DFT (r2SCAN) gives cubic BeNi2Si [Fm-3m] a G-modulus of 81 GPa and a Young's modulus E of 217 GPa.

DFT (r2SCAN) gives tetragonal B2Hf2Ru5Ta [P4/mbm] a theoretical density of 12.97 g/cc, a formation energy ΔEcp relative to the most competing phases of -69 meV per atom, a cohesive energy of 7.21 eV/atom and a DOS at the Fermi level of 0.30 per eV per atom.

DFT (r2SCAN) gives the (10-10) surface of hexagonal Ba2NiSi3 [P-62m] (non-spin-polarized) a work function Φ of 3.09 eV.

DFT (r2SCAN) predicts that cubic IrNiSi [F-43m] has a theoretical density of 11.49 g/cc, a formation energy ΔEcp relative to the most competing phases of -16 meV per atom and a DOS at the Fermi level of 0.39 per eV per atom.

G₀W₀@r2SCAN (with r2SCAN's spin-orbit coupling added) predicts that tetragonal CdMgSe2 [P-4m2] has a theoretical ΔEg (direct minus fundamental, SOC-corrected G0W0) of 0.00 eV.

DFT (r2SCAN) predicts that monoclinic Se7Sn5 [C2/m] has a volume of 27.6 Å³ per atom.

r2SCAN+rVV10 gives rhombohedral CuSb3Sn2 [R3m] a theoretical density of 7.17 g/cc, a formation energy ΔEcp relative to the most competing phases of 102 meV per atom, a cohesive energy of 3.15 eV/atom and a DOS at the Fermi level of 0.43 per eV per atom.

DFT (r2SCAN) gives Ba8Sr8Ca8Mo7SeO48 [F-43m] a net magnetization of 0.00 μ_B/atom.

DFT (r2SCAN) gives monoclinic Mg3Mo2O9 [P21/m] a net magnetization of 0.00 μ_B/atom.

DFT (r2SCAN) gives tetragonal CSi3 [P-4m2] an elongation of the equilibrium crystal shape of 1.05, an equilibrium morphology flatness of 1, a fractional area of the dominant set of symmetry-equivalent faces on the Wulff polyhedron of 97 %, a mean specific surface energy of the Wulff polyhedron of 0.77 J/m², a formation energy of a 5 nm nanoparticle of 0.362 eV/atom and an equilibrium crystal shape (ECS) sphericity Ψ of 0.86.

DFT (r2SCAN) gives hexagonal GeN2Zr3 [P63/mmc] a formation energy from the elements of -1.50 eV/atom.

DFT (r2SCAN) gives hexagonal CeNi4Zn [P-6m2] a formation energy from the elements of -0.30 eV/atom.